Calculated properties

We ran RPBE ΔSCF on r2SCAN+rVV10 geometries on a surface Co atom (bonded to 9 Co, and to N of the adsorbate; 0.2 Å above the adsorbate-free surface's top heavy atom) beside reacted N2O (split into N2 (on Co) and O (on Co)) on bare (0001)-oriented cobalt surface (1.19 nm⁻² coverage) (remark: its calibration, in a metal, may not carry over; other products may be lower; about the mean of a spin-split line) and found that its Fermi-referenced Co 2p3/2 XPS binding energy calibrated to a single measured peak is 778.25 eV.